{"formula": "tetragonal Au₄Ag₂ZnCd", "sg": "I4/mmm", "case": "under uniaxial strain of +3% in the [110] direction", "xc": "HSE03", "calculated E_gap [eV]": 0.00}
{"formula": "cubic TaNb₂Ru", "sg": "F4̄3m", "case": "using the TaV₂Ru cell parameters", "xc": "DFT-PBEsol", "calculated E_gap [eV]": 0.00}
{"formula": "trigonal Si₂GeSn", "sg": "P3m1", "case": "P = 1.5 GPa", "xc": "OFR2", "calculated E_gap [eV]": 0.00}
{"formula": "orthorhombic MgCd₂Zn₃Se₆", "sg": "Pmm2", "xc": "GLLB-SC", "calculated E_gap [eV]": 2.10}
{"formula": "trigonal PbZn₃Se₃Te", "sg": "P3m1", "xc": "DFT-HSE06", "calculated E_gap [eV]": 1.24}
{"formula": "tetragonal GeSi₂", "sg": "I4̄m2", "case": "(001)-plane biaxial strain: -2%", "xc": "DFT-r2SCAN", "calculated E_gap [eV]": 0.51}
{"formula": "tetragonal Hf₂Si", "sg": "I4/mcm", "case": "(001)-plane biaxial strain: +2.4%", "xc": "HSEsol", "calculated E_gap [eV]": 0.00}
{"formula": "BSF", "sg": "R3m", "case": "on the lattice of BSeF", "xc": "r2SCAN+D3(BJ)", "calculated E_gap [eV]": 4.22}
{"formula": "YPd5Te", "sg": "P4/mmm", "xc": "HISS", "calculated E_gap [eV]": 0.00}
{"formula": "trigonal In₂GaNSb₂", "sg": "P3m1", "case": "(112̄0)-plane biaxial strain: +1.5%", "xc": "HSEsol", "calculated E_gap [eV]": 0.00}
{"formula": "orthorhombic Mg₂ZrO₄", "sg": "Imma", "xc": "DFT-PBEsol", "calculated E_gap [eV]": 3.90}
{"formula": "tetragonal MgPd₂Ga", "sg": "P4/mmm", "xc": "HSE12s", "calculated E_gap [eV]": 0.00}